Simulation summary

Compound	Symmetry	Case	Theory	Remark	Energy relative to the P1 ordering with 67% unlike pairs [meV atom⁻¹]
Ag2CdGeTe3S	P1, No. 1	P1 order with 50% unlike pairs	PET-OMat-S (machine-learned potential)	-	6.739
MgIn2SeSTe2	P1, No. 1	P1 order with 50% unlike pairs	hybrid DFT (HSE06)	-	16.10
Ag2Al2S2TeSe	P1, No. 1	P1 order with 58% unlike pairs	r²SCAN0	doubtful: it includes the strain energy of another functional's geometry	82.23
CuAgAl2S3Te	Pm	-	DFT (PBEsol)	-	67.80